Ca2Ga2O5 (space group Ima2), ε_[010] = -1.2%, uniaxial
functional: r²SCAN
onset of strong absorption (10 per μm): 4.889 eV
reflectance at 589 nm: 10.08 %
refractive index at 589 nm: 1.931
extinction coefficient at 589 nm: 0.000
refractive index at 193 nm: 2.348
extinction coefficient at 193 nm: 0.407

BaCrNbO6Sr (space group F-43m), ferromagnetic order
functional: WC
magnetic moment: 0.30 μB/atom

NiPdPt2Zr4 (space group Pm), +0.8% (001) biaxial strain
functional: r²SCAN
lattice constant a: 5.436 Å
lattice constant b: 4.339 Å
lattice constant c: 6.301 Å
density: 10.28 g/cm³
mean distance to the nearest neighbour: 2.747 Å
shortest distance from Pt to its first shell of neighbours: 2.755 Å

Al8Cu (space group I4/mmm), +2% (001) biaxial strain
functional: HSEsol
remark: doubtful
energy relative to the unstrained cell: 7.787 meV/atom

MoWN4 (space group P-6m2)
functional: PBEsol
electron effective mass: 0.69 m_e

inverse perovskite GeOSr3 (space group Pnma), external pressure of 6 GPa
functional: MN12-SX
refractive index at 193 nm: 1.347
extinction coefficient at 193 nm: 1.368

AlInSe2 (space group R-3m)
functional: MS2
density of states within about 0.2 eV of the Fermi level: 0.091 states/eV per atom

CaMgO7V2 (space group C2)
functional: PBEsol
transverse speed of sound in a polycrystal: 3.073 km/s
elastic Debye temperature: 435.0 K

BrGaO3Sr2 (space group P4/nmm), external pressure of 9 GPa
functional: ωB97X
calculated smallest direct gap: 9.813 eV

Cu2GaInPd4 (space group I4/mmm)
functional: r²SCAN
remark: doubtful: two programs disagree under PBEsol
refractive index at 193 nm: 1.440

Fe5V (space group Cmmm)
functional: N12
remark: doubtful
magnetic moment: 1.50 μB/atom

BiGe3ScTe6 (space group R3m), external pressure of 6 GPa
functional: r2SCAN+rVV10
volume: 26.1 Å³/atom

Al3Co2Rh3 (space group P4/mmm)
functional: r²SCAN
remark: without LO-TO splitting
highest zone-center phonon: 384 cm-1

TiRh2Al5 (space group P2/m)
functional: LDA
density of states within about 0.2 eV of the Fermi level: 0.520 states/eV per atom

Co2GeLaSb (space group P4/nmm)
functional: PBEsol
volume: 17.8 Å³/atom

AcAgO6Te (space group P312)
functional: PBEsol
remark: doubtful: a missing or small moment may come from starting with too little spin, or none
calculated band gap: 0.00 eV